When LuRh in Pm-3m (after r2SCAN structural relaxation) is calculated with r²SCAN, the average Fermi velocity is 7.55 ×10⁵ m/s.
We ran ωB97M-V//r2SCAN+rVV10 on Si(OEt)4 adsorbed on bare rutile SnO2(110) (coverage 0.78 per nm², reacted: split into SiC6H15O3 (on O and Sn) and C2H5O (on Sn), 1 Si-O bond opened) (remark: not checked against measurements; depends on the slab's thickness; other products may be lower) and found that its reactive adsorption energy from the gas (negative if exothermic) is -3.94 eV.
When tricarbonyl(trimethylenemethane)ruthenium adsorbed on a full inhibitor layer of CF3COOH (bound by CF3COOH + OH* → C2O2F3* + H2O; 3.4 per nm²) on a-SiO2 (4.1 OH/nm²) (lateral cell area: 1.45 nm²) is calculated with HSE06-D3(BJ)//r2SCAN+rVV10 (remark: not checked against measurements; one patch of a glass that a learned potential made; the slab has a lower form), the adsorption energy of the intact molecule, negative when bound is -0.52 eV.
When an N atom (bonded to 2 H, and to 2 Cu of the surface) of intact adsorbed NH2 on adsorbate-free Cu (111) facet (surface coverage 1.14 nm⁻²) is calculated with PBEsol ΔSCF on r2SCAN+rVV10 geometries (remark: not checked against measurements), the XPS chemical shift of N 1s vs. N bonded to 3 H in NH3(g) (adsorbate-free surface work function added) is -2.94 eV.
We ran HSE06 on r2SCAN geometries on a Zn atom (bonded to 4 O; 3.19 Å from the defect) at interstitial H (charge -1; as H on metal; nearest metals Zn at 1.8 Å, In at 2.0 Å, In at 2.1 Å, Zn at 3.2 Å and In at 3.3 Å) in amorphous In-Ga-Zn-O (In:Ga:Zn = 10:1:1) (remark: such values missed their lab check; a learned potential made the glass; usually not the lowest form at this charge) and found that its nuclear quadrupole coupling constant C_Q of ⁶⁷Zn is -6.7 MHz.
When Sr in place of Al at the 180° domain wall on (10-10) in wurtzite AlN (the zigzag inversion boundary IDB*, charge -1, one defect per 93 Å² of wall) is calculated with PBEsol on r2SCAN+rVV10 geometries (remark: not checked against measurements; a deeper place may be missing; uncorrected for its images' field, which can attract the wall), the Eb to the domain wall (positive if attractive) is 0.082 eV.
We ran r²SCAN on PtPb3Bi in P42/mnm (remark: without dispersion, so weakly bound layers or chains may lie too far apart) and found that its lattice parameter a is 11.538 Å and its c lattice constant is 4.168 Å.
We ran r2SCAN+rVV10//rev-vdW-DF2 on the reaction HMe-amd* → Me-amd* + H* on Al-terminated RuAl(100) (HMe-amd: N,N'-dimethylacetamidine, Me-amd: N,N'-dimethylacetamidinate) (remark: not checked against measurements) and found that its reaction energy relative to isolated adsorbed species, without coadsorbate interactions is -0.65 eV.
When the gas-phase dissociative electron attachment e⁻ + Mo(NtBu)2Br → Mo(NtBu)Br + NtBu⁻ is calculated with r2SCAN-D4//ωB97X-D3(BJ) (remark: not checked against measurements), the Eth (thermochemical, 0 K) is 4.14 eV.
We ran optB88-vdW//rev-vdW-DF2 on the reaction 9 CoSi2(s) + Co(tmeda)Cl2(g) → 1/2 Si3N4(s) + 10 CoSi(s) + 6 SiC(s) + 1/2 SiCl4(g) + 8 H2(g) (tmeda: tetramethylethylenediamine) (remark: this method missed its lab check, putting depositions too far uphill) and found that its electronic energy change of the reaction, ΔE is -6.10 eV, its free energy change of the reaction at 200 °C, 1 bar of each gas is -11.55 eV, its free energy change of the reaction at 300 °C, 1 bar of each gas is -12.32 eV and its free energy change of the reaction at 400 °C, 1 bar of each gas is -13.10 eV.
We ran RPBE on Au on Fe's site in bcc Fe in Im-3m (remark: this method missed its lab check) and found that its Ω_rel is 13.0 Å^3, its dE_f/dε for biaxial strain in the (110) plane, tension positive is -159 meV/% and its ∂E_form/∂ε for [100] uniaxial loading with free lateral relaxation, tensile strain positive is -43 meV/%.
We ran B3LYP-D4/C-PCM with no outer waters on the MnF6³⁻ ion in water solution (octahedron, 2S+1 = 5) and found that its d_min(Mn–F) is 1.894 Å and its longest Mn–F bond is 2.158 Å.
When the gas-phase dissociative electron attachment e⁻ + SiHMe(OEt) → SiMe(OEt)⁻ + H is calculated with CCSD(T)//ωB97X-D3(BJ) (remark: not checked against measurements), the Eth (thermochemical, 0 K) is 2.15 eV.
When the reaction Mo((CH3)3CN)2(N(CH3)2)2(NH)* → Mo((CH3)3CN)2(HN(CH3)2)(N(CH3)2)N* on Mo/N-terminated β-Mo2N(001) is calculated with harmonic transition-state theory on optB88-vdW//rev-vdW-DF2 (remark: the same calculation in rev-vdW-DF2 missed its lab check on barriers; further bonds break past the saddle), the lg(k_fwd/s⁻¹) at 200 °C is 3.6, the lg(k_fwd/s⁻¹) at 300 °C is 5.2, the lg(k_fwd/s⁻¹) at 400 °C is 6.3 and the log₁₀ of the backward rate constant kb (s⁻¹) at 300 °C is 6.7.
When gaseous InMe3(OMe2)⁻ (doublet, in loosely held pieces, anion of: (dimethyl ether)trimethylindium) is calculated with ωB97X-D3(BJ) (remark: the ion is at best metastable), the ZPE is 5.038 eV.
We ran scalar-relativistic ωB97M-V on an isolated neutral F–I atom pair (lowest-energy state found, with respect to the isolated atoms) (remark: not checked against measurements) and found that its pair potential V(r) at r = 1.1 Å is 43.61 eV, its pair potential V(r) at r = 1.2 Å is 24.28 eV, its pair potential V(r) at r = 1.3 Å is 12.59 eV, its pair potential V(r) at r = 1.4 Å is 5.578 eV, its pair potential V(r) at r = 1.5 Å is 1.437 eV and its pair potential V(r) at r = 1.6 Å is -0.936 eV.
We ran r²SCAN on the Σ5 (001) twist grain boundary in bcc W (remark: this method missed its lab check) and found that its grain boundary formation energy is 3.017 J/m2 and its Vxs/A is 0.27 Å.
We ran CCSD(T)//ωB97X-D3(BJ) on the gas-phase conversion of TaCl5 to Ta(SiHCl2)Cl4 via silylation by SiH2Cl2 with release of HCl (remark: not checked against measurements) and found that its ΔH of reaction at 298 K is 114.5 kJ mol⁻¹.
When the uncharged aqueous species [NbO(NH3)(OH)3(H2O)] (distorted octahedral coordination, spin singlet) is calculated with ωB97M-V/SMD//B3LYP-D4 with no outer waters, the energy of the highest occupied molecular orbital is -10.662 eV, the lowest unoccupied molecular orbital (LUMO) energy (state may be diffuse) is 0.669 eV, the Gibbs energy of solvation in a continuum solvent is -144.1 kJ mol⁻¹ and the dipole moment is 11.11 D.
When gaseous NbOBr⁺ (doublet, cation of: bromooxoniobium) is calculated with ωB97X-D3(BJ), the d(Nb–O) is 1.641 Å, the d(Nb–Br) is 2.358 Å and the Br-Nb-O bond angle is 110 °.
When the reaction NbCp2* → Nb(cyclo[CCHCHCHCH])(Cp)* + H* on Si-terminated NbSi2(10-12) is calculated with RPBE//rev-vdW-DF2 (remark: this method puts whole depositions too far uphill), the reaction energy relative to isolated adsorbed species, without coadsorbate interactions is -0.87 eV.
When an isolated neutral Cl–Cu atom pair (lowest-energy state found, μ > 0 for Cu(δ+) polarity) is calculated with scalar-relativistic r2SCAN, the dipole moment at R = 1.8 Å is 3.79 D.
When the gas-phase reaction GeH4 + HF → GeH3F + H2 is calculated with transition-state theory on ωB97M-V//PBE0-D3(BJ) (remark: not checked against measurements; a structure keeps a stray imaginary mode; the barrier from the reactants' complex may be much higher), the decadic logarithm of the rate per molecule (s⁻¹) at T = 200 °C with 100 Pa of the co-reactant is -13.5, the decadic logarithm of the rate per molecule (s⁻¹) at T = 300 °C with 100 Pa of the co-reactant is -10.3 and the decadic logarithm of the rate per molecule (s⁻¹) at T = 400 °C with 100 Pa of the co-reactant is -8.1.
We ran LDA on O-deficient, Gd-doped monoclinic ZrO2 (P21/c), 12.5% of cation sites holding Gd and 3.12% of O sites empty for charge neutrality (stress-free, Zr28Gd4O62 SQS supercell, one configuration) (remark: not checked against measurements) and found that its smallest of the three pseudocubic lattice parameters is 5.139 Å, its intermediate pseudo-cubic cell parameter is 5.199 Å and its pseudocubic long-axis length is 5.278 Å.